cubic AsGa, As–Be complex (AsGa–BeGa), charge state 0, Cs symmetry; HSE06 at r2SCAN's lattice; mean bond length d_Be–As from the defect Be to its 4 nearest As atoms (64-atom host supercell, 1×1×1 k-mesh): 2.276 Å